Computed values

| Formula | Symmetry | Theory | Average DOS within approximately ±0.4 eV of the Fermi level [states/eV per atom] | Highest zone-center phonon frequency of the computed cell [cm⁻¹] |
|---|---|---|---|---|
| orthorhombic Zr2TiV3O2 | Imm2 | r2SCAN | 0.803 | 510.7 |